Computed values

When an O atom (bonded to 1 In and 3 Ga; 3.44 Å from the defect) at interstitial H (charge -1; as a hydroxyl; nearest metals Ga at 2.3 Å, Ga at 2.4 Å, Ga at 2.7 Å, Zn at 2.7 Å and Zn at 2.7 Å) in InGaZnO4 (amorphous) is calculated with HSE06 on r2SCAN geometries (remark: such values missed their lab check; a learned potential made the glass; the structure isn't a minimum in HSE06; it may ionize in a larger cell; metals trap two of the electrons, and in HSE06 such forms are almost never as stable as charge +1; includes a lasting rearrangement of the glass), the quadrupole coupling C_Q of ¹⁷O is -3.90 MHz.